DFT results

AlF₃ (bulk) (space group R-3c), etch reaction AlF3(s) + 3 C2H6(g) → Al(C2H5)3(g) + 3 HF(g); r²SCAN+rVV10; overall reaction energy per atom removed 9.70 eV
HfF₄ (100), reaction Hf* + 4 F* + 2 SiCl4(g) → Hf vacancy + HfF2Cl2(g) + 2 SiFCl3(g) at a top Hf atom (originally bonded to 6 F), 1.52 nm^2 surface supercell; HSE06-D3(BJ)//r²SCAN+rVV10 (remark: r2SCAN+rVV10 missed its lab check on which materials etch); overall reaction energy per atom removed 2.61 eV
GaF₃(01-12) surface at its five-coordinated site, reaction Ga* + 3 F* + 3 Hhfac(g) → Ga vacancy + Ga(hfac)3(g) + 3 HF(g) at a top Ga atom (originally bonded to 5 F), 2.01 nm^2 surface supercell; rev-vdW-DF2//r²SCAN+rVV10 (remark: r2SCAN+rVV10 missed its lab check on which materials etch); overall reaction energy per atom removed 2.54 eV
surface-fluorinated α-Al₂O₃(0001), 15.3 F nm⁻², reaction Al* + 3 F* + 2 Si(CH3)3(OCH3)(g) → Al vacancy + AlF(OCH3)2(g) + 2 SiF(CH3)3(g) at a top Al atom (originally bonded to 3 O and 3 F), 1.37 nm^2 surface supercell; RPBE//r²SCAN+rVV10 (remark: r2SCAN+rVV10 missed its lab check on which materials etch); overall reaction energy per atom removed 2.29 eV